Computed values

non-crystalline In-Zn oxide of metal composition In:Zn = 5:1, In atom (bonded to 6 O; 2.57 Å from the defect) at an O vacancy (charge +2; the missing O was bonded to 4 In; nearest metals In at 2.4 Å, In at 2.4 Å, In at 2.5 Å, In at 2.6 Å and Zn at 3.7 Å); r2SCAN (remark: such values missed their lab check, which had only other elements; a learned potential made the glass); indium-115 quadrupolar coupling C_Q: -158 MHz; asymmetry parameter of the nuclear quadrupole interaction: 0.85
non-crystalline In-Ga oxide of metal composition In:Ga = 3:1, In atom (bonded to 6 O at 2.10 to 2.33 Å), quenched structure 7, no defects; HSE06 on r2SCAN geometries (remark: such values missed their lab check, which had only other elements; a learned potential made the glass); indium-115 quadrupolar coupling C_Q: 246 MHz
amorphous In-Ga-Zn oxide (In:Ga:Zn = 3:2:1), In atom (bonded to 5 O at 2.06 to 2.17 Å), defect-free, quenched sample 3; r2SCAN (remark: such values missed their lab check, which had only other elements; a learned potential made the glass); indium-115 quadrupolar coupling C_Q: 148 MHz; asymmetry parameter of the nuclear quadrupole interaction: 0.63
amorphous In-Zn oxide (In:Zn = 2:1), In atom (bonded to 5 O; 3.56 Å from the defect) at an O vacancy (charge +2; the missing O was bonded to 3 In; nearest metals In at 2.0 Å, In at 2.3 Å, Zn at 3.3 Å, In at 3.3 Å and In at 3.6 Å); HSE06 on r2SCAN geometries (remark: such values missed their lab check, which had only other elements; a learned potential made the glass; the structure isn't a minimum in HSE06; includes a lasting rearrangement of the glass); indium-115 quadrupolar coupling C_Q: 131 MHz